First-principles data

Compound; Case; Functional; Remark; Average surface M–O_4c bond length [Å]; Mean Bader charge q_B of μ_4-O at the surface [e]; Mean d(M–OH) for surface OH bonded to 2 cations [Å]; Mean net Bader charge of OH bridging 2 cations at the surface [e]; Mean d(M–OH) for surface OH bonded to 3 cations [Å]; Mean net Bader charge of OH bridging 3 cations at the surface [e]
free-standing 6-cation-layer (10-11) slab of hexagonal P-3m1 La₂O₃; indexed on a 3.9 × 3.9 × 6.1 Å cell, 2×1 cell, with 3 HF taken up on each face per 55 Å² cell; r²SCAN+rVV10; not checked against measurements; 2.40; -1.35; 2.66; -0.76; 2.56; -0.75